DFT results

orthorhombic CaPtSi (space group Pnma), r²SCAN geometry, b < a < c setting / r2SCAN + Boltzmann transport with a constant mean free path (remark: this method missed its lab check; a component's sign depends on the scattering that is assumed; the bands' parts of the mean Hall coefficient nearly cancel, so unequal scattering could change even its sign) / low-field ordinary Hall constant at 295 K for a field applied along the a direction (positive if hole-like) 3.19 ×10⁻¹⁰ m³/C / ordinary RH at 295 K (H ∥ b, low-field limit, negative if electron-like) -1.46 ×10⁻¹⁰ m³/C / low-field ordinary Hall coefficient RH at 295 K for B ∥ c -1.67 ×10⁻¹⁰ m³/C / ordinary ⟨RH⟩ (295 K, B → 0, orientation average) 0.023 ×10⁻¹⁰ m³/C
pyrite-type SiP2, r2SCAN-relaxed structure / LAK + Boltzmann transport with a constant relaxation time (remark: the same calculation in r2SCAN missed its lab check on Hall coefficients for a constant mean free path; the mean Hall coefficient's sign depends on the scattering that is assumed) / low-field Hall coefficient R0 at T = 295 K -11.8 ×10⁻¹⁰ m³/C
tetragonal BaNb7O9 (space group P4/mmm), r2SCAN-relaxed structure / HSE06 + Boltzmann transport with a constant relaxation time (remark: the same calculation in r2SCAN missed its lab check on Hall coefficients for a constant mean free path; so anisotropic that a polycrystal's value can lie far from the mean) / low-field ordinary Hall constant at 295 K for a field applied along the a direction (positive if hole-like) -6.45 ×10⁻¹⁰ m³/C / low-field ordinary Hall coefficient RH at 295 K for B ∥ c -2.47 ×10⁻¹⁰ m³/C / ordinary ⟨RH⟩ (295 K, B → 0, orientation average) -5.12 ×10⁻¹⁰ m³/C
L12 Ni3Ge / RPBE + Boltzmann transport with electron-phonon scattering (remark: the same calculation in r2SCAN missed its lab check on Hall coefficients for a constant mean free path) / low-field Hall coefficient R0 at T = 295 K -17.7 ×10⁻¹⁰ m³/C / 295 K carrier Hall mobility (phonon scattering only) 43 cm² V⁻¹ s⁻¹